Calculated properties

a Ge dangling bond (backed by three Ge) near the interface of Al2O3 on Ge(001), 0.7 Å into the Ge from interface 1, the upper (001) face of Ge against Al2O3, total charge 0, reaction: Ge-H + H′2 → Ge-H′ + HH′ by r2SCAN meta-GGA (remark: one path at one site in one model; an end point may not be fully relaxed; more than one step, with one saddle converged; the path dips below its start; HSE06 and r2SCAN have different tops; only H's modes are counted; not checked against measurements) -> zero-point vibrational energy (ZPVE) correction to the forward barrier height, with H -0.051 eV, zero-point energy contribution to the forward reaction barrier for deuterium -0.036 eV, zero-point energy correction to the reverse barrier for hydrogen -0.051 eV, ΔE_ZPE,rev (D) -0.036 eV, ZPE correction to ΔE_rxn with ordinary hydrogen (protium) 0.000 eV, ΔZPE of reaction for D 0.000 eV
an N vacancy near the interface of Al2SiO5 on GaN(0001), 4.1 Å into the GaN from interface 1, the Ga face, (0001), of GaN against Al2SiO5, total charge +1, reaction: the N vacancy + H2 → 2 H on its cations by r2SCAN meta-GGA (remark: one path at one site in one model; the H2 is bound to the site; the start is hardly a minimum; more than one step, with one saddle converged; only H's modes are counted; not checked against measurements) -> zero-point vibrational energy (ZPVE) correction to the forward barrier height, with H -0.063 eV, zero-point energy contribution to the forward reaction barrier for deuterium -0.045 eV, zero-point energy correction to the reverse barrier for hydrogen -0.011 eV, ΔE_ZPE,rev (D) -0.008 eV, ZPE correction to ΔE_rxn with ordinary hydrogen (protium) -0.052 eV, ΔZPE of reaction for D -0.037 eV
dangling orbital on arsenic coordinated by two Ga and one Al in the vicinity of the interface that Al2O3 forms with the As-terminated (001) surface of GaAs, 1.0 Å into the GaAs from interface 2, the lower As-terminated (001) face of GaAs against Al2O3, total charge 0, reaction: As-H + HF → As-F + H2 by r2SCAN meta-GGA (remark: one path at one site in one model; an end point may not be fully relaxed; more than one step, with one saddle converged; the path dips below its end; a lower spin state wasn't relaxed; only H's modes are counted, with one too many at the saddle; not checked against measurements) -> zero-point vibrational energy (ZPVE) correction to the forward barrier height, with H -0.057 eV, zero-point energy contribution to the forward reaction barrier for deuterium -0.040 eV, zero-point energy correction to the reverse barrier for hydrogen 0.005 eV, ΔE_ZPE,rev (D) 0.004 eV, ZPE correction to ΔE_rxn with ordinary hydrogen (protium) -0.062 eV, ΔZPE of reaction for D -0.044 eV
MoCl4* → MoCl3* + Cl* on Mo(110) precovered with 10.7 NH/nm², 1.12 nm² surface supercell by rev-vdW-DF2 -> ZPE difference between transition state and initial state -0.01 eV